| Compound | Symmetry | Method | Remark | Result |
|---|---|---|---|---|
| NbTa2W3 | P-3m1 | PET-OMat-S (machine-learned potential) | - | G_VRH 67.80 GPa; Hill Young's modulus EH 185.6 GPa; second-order elastic constant C11 321.8 GPa; second-order elastic constant C12 189.4 GPa; second-order elastic constant C13 192.4 GPa; second-order elastic constant C33 323.4 GPa |
| tetragonal Nb2PtNi | P4/mmm | PET-OMat-S (machine-learned potential) | - | G_VRH 88.27 GPa; Hill Young's modulus EH 230.9 GPa; second-order elastic constant C11 259.1 GPa; second-order elastic constant C12 196.6 GPa; second-order elastic constant C13 138.1 GPa; second-order elastic constant C33 341.6 GPa |
| tetragonal YScV2O8 | I-4 | PBEsol | - | G_VRH 55.38 GPa; Hill Young's modulus EH 149.1 GPa; largest normal-mode wavenumber at the simulation cell's Brillouin-zone center 823.5 cm⁻¹; E_mix (ref. ScVO4 and YVO4, both I41/a) 11.07 meV atom⁻¹; ν_VRH 0.346; vL (polycrystal) 7.163 km/s |
| orthorhombic Cu2SiO3 | Cmc21 | SevenNet-0 (machine-learned potential) | doubtful | G_VRH 24.67 GPa; Hill Young's modulus EH 64.48 GPa; ν_VRH 0.307; vL (polycrystal) 4.647 km/s; polycrystalline shear wave velocity 2.454 km/s; elastic Debye temperature θD 341.2 K |
| monoclinic In3GaAsSb3 | Pm | PET-OMat-S (machine-learned potential) | - | G_VRH 19.90 GPa; Hill Young's modulus EH 51.62 GPa; ν_VRH 0.297; theoretical Vickers hardness (Hv, empirical model) 3.005 GPa; vL (polycrystal) 3.590 km/s; polycrystalline shear wave velocity 1.930 km/s |
| monoclinic CdAsP | C2 | PBEsol | - | G_VRH 24.11 GPa; Hill Young's modulus EH 62.03 GPa; ν_VRH 0.287; vL (polycrystal) 3.918 km/s; polycrystalline shear wave velocity 2.143 km/s |
| monoclinic Ca6Se3TeS2 | C2/m | MACE-MPA-0 (machine-learned potential) | - | G_VRH 31.90 GPa; Hill Young's modulus EH 78.22 GPa; largest normal-mode wavenumber at the simulation cell's Brillouin-zone center 242.6 cm⁻¹; E_mix (ref. Ca2SeTe and Ca2SeS, both R-3m) 18.87 meV atom⁻¹; ν_VRH 0.226; vL (polycrystal) 5.080 km/s |
| tetragonal Mg2CdHgTe4 | I-4 | SevenNet-0 (machine-learned potential) | - | G_VRH 11.21 GPa; Hill Young's modulus EH 30.49 GPa; second-order elastic constant C11 45.54 GPa; second-order elastic constant C12 31.21 GPa; second-order elastic constant C13 31.76 GPa; second-order elastic constant C33 46.20 GPa |
| tetragonal RbMg4P3 | P4/mmm | PET-OMat-S (machine-learned potential) | - | G_VRH 18.41 GPa; Hill Young's modulus EH 46.22 GPa; second-order elastic constant C11 94.14 GPa; second-order elastic constant C12 15.45 GPa; second-order elastic constant C13 6.96 GPa; second-order elastic constant C33 51.16 GPa |
| hexagonal Nb2WAlC2 | P63mc | PET-OMAD-S (machine-learned potential) | - | G_VRH 117.4 GPa; Hill Young's modulus EH 295.4 GPa; second-order elastic constant C11 330.1 GPa; second-order elastic constant C12 122.3 GPa; second-order elastic constant C13 147.7 GPa; second-order elastic constant C33 337.0 GPa |
| Ta2PtAl3 | R-3m | PET-MAD-S 1.6 (machine-learned potential) | - | G_VRH 112.9 GPa; Hill Young's modulus EH 280.2 GPa; second-order elastic constant C11 321.9 GPa; second-order elastic constant C12 96.88 GPa; second-order elastic constant C13 102.6 GPa; second-order elastic constant C33 380.8 GPa |
| Sc2RuAg2 | I4/mmm | PET-OMat-S (machine-learned potential) | - | G_VRH 44.11 GPa; Hill Young's modulus EH 115.5 GPa; second-order elastic constant C11 165.9 GPa; second-order elastic constant C12 79.55 GPa; second-order elastic constant C13 77.06 GPa; second-order elastic constant C33 122.9 GPa |
| AgMnInTe3 | P1 | PET-OMat-S (machine-learned potential) | - | G_VRH 11.32 GPa; Hill Young's modulus EH 30.74 GPa; ν_VRH 0.357; vL (polycrystal) 3.070 km/s; polycrystalline shear wave velocity 1.447 km/s; elastic Debye temperature θD 149.9 K |
| hexagonal TiAu2Ga | P63/mmc | SevenNet-l3i5 (machine-learned potential) | - | G_VRH 19.89 GPa; Hill Young's modulus EH 56.73 GPa; second-order elastic constant C11 167.7 GPa; second-order elastic constant C12 119.2 GPa; second-order elastic constant C13 104.9 GPa; second-order elastic constant C33 158.7 GPa |
| CaPbSO6 | P312 | PET-MAD-S 1.6 (machine-learned potential) | - | G_VRH 53.33 GPa; Hill Young's modulus EH 137.9 GPa; second-order elastic constant C11 253.6 GPa; second-order elastic constant C12 139.2 GPa; second-order elastic constant C13 45.66 GPa; second-order elastic constant C33 131.4 GPa |
| orthorhombic RbCa2Cl5 | Immm | PET-MAD-S 1.6+D3(BJ) (machine-learned potential) | - | G_VRH 15.41 GPa; Hill Young's modulus EH 39.50 GPa; ν_VRH 0.282; vL (polycrystal) 4.351 km/s; polycrystalline shear wave velocity 2.399 km/s; elastic Debye temperature θD 266.7 K |